1. Hf2MnRh (Fm-3m, cubic), (1 1 0) surface plane, 11.2 Å thick film: HSE06 net spin moment 0.31 μB per atom
2. BeZn2Te3 (P3m1, trigonal), (11-20) surface plane, 8.4 Å thick film: SCAN (remark: doubtful: it includes the strain energy of another functional's geometry) specific surface energy 0.33 J/m²
3. famatinite-type Cu3AsSe4, P(Cu) (site 2 of 2), substitution level 1/12: r2SCAN density of states within about 0.4 eV of the Fermi energy 0.386 states/eV per atom
4. Mo2RuNiSi2 (R3m, rhombohedral), Va(Si)× (10-fold site), 24-atom host supercell, chemical potentials taken from the elemental phases: PET-OMat-S (machine-learned potential) formation energy E_f 2.83 eV
5. Ba5La3S8 (R-3m, rhombohedral), Cl(S) (next to 4 Ba and 2 La), substitution level 1/16: r2SCAN substitution energy 0.74 eV
6. Ag12Ga3Sn (P4/mmm, tetragonal), Li(Ga) (site 2 of 2), substitution level 1/6: HSE06 (remark: doubtful: the k-mesh, or the interpolation on it, may be too coarse) density of states within about 0.4 eV of the Fermi energy 0.291 states/eV per atom
7. Ag2Cu4AsPS8 (Pm, monoclinic): r2SCAN volume 18.9 Å3/atom
8. Ba3Zn2Sn2 (C2/m), neutral Sn vacancy, 28-atom cell: r2SCAN average outward movement of the atoms coordinating the defect site 0.029 Å, largest displacement magnitude among host-lattice atoms 0.154 Å
9. Cu3Sn (Pm-3m, cubic), (1 1 1) surface plane, 4.4 Å thick film: HSE06 work function Φ 4.44 eV
10. NbNi2Al (P4/mmm, tetragonal), (1 1 0) surface plane, 13.7 Å thick film: optB88-vdW density of states within about 0.2 eV of the Fermi energy 0.633 states/eV per atom
11. vanadium(III) oxyfluoride (Pnma, orthorhombic), N(O), substitution level 1/8: PBEsol+DMFT largest long-lived d-shell local moment in the paramagnetic state 1.971 μ_B, largest unscreened (instantaneous) d-shell local moment 2.157 μ_B
12. Ba3CaRu4O12 (Amm2, orthorhombic): PBEsol density of states within about 0.4 eV of the Fermi energy 0.575 states/eV per atom, spin polarization near the Fermi level -8.97 %, E_mix (ref. CaRuO3 and BaRuO3, both Pnma) 28.03 meV per atom